Compound & Space group & Theory & Magnetic moment per atom [μ_B/atom] \\
\hline
hexagonal SrBe$_4$ZrO$_7$ & P6$_3$mc, #186 & r²SCAN & 0.00 \\
monoclinic Sb$_4$O$_4$BrF$_3$ & P2$_1$/m, #11 & r2SCAN+rVV10 & 0.00 \\
orthorhombic HgAlSbTe & Pmn2$_1$, #31 & r²SCAN & 0.00 \\
hexagonal cesium cadmium bromide (CsCdBr$_3$) & P6$_3$/mmc, #194 & r2SCAN+rVV10 & 0.00 \\
cubic TiIr$_2$Zn & Fm-3m, #225 & r²SCAN & 0.00 \\
cubic barium zirconate (BaZrO$_3$) & Pm-3m, #221 & r2SCANh & 0.00 \\
trigonal TlGeS & P-3m1, #164 & r2SCAN+rVV10 & 0.00 \\
rhombohedral aluminum sulfide (Al$_2$S$_3$) & R-3c, #167 & r²SCAN & 0.00 \\
CaLaAgSe3 & Pnma & r²SCAN & 0.00 \\
orthorhombic Ag$_4$Bi$_2$O$_5$ & Pmm2, #25 & r²SCAN & 0.00 \\
SrGa2O4 & P21 & r²SCAN & 0.00 \\
rhombohedral Sc$_8$O$_7$ & R-3m, #166 & r²SCAN & 0.00 \\
orthorhombic KGeNbO$_5$ & Pna2$_1$, #33 & r2SCAN+rVV10 & 0.00 \\
tetragonal LiAl$_2$AsSe$_2$ & I-4m2, #119 & r2SCAN+rVV10 & 0.00 \\
ZrNbCN & P63mc & r²SCAN & 0.00 \\
Zr3C2Te & P63/mmc & r2SCAN+rVV10 & 0.00 \\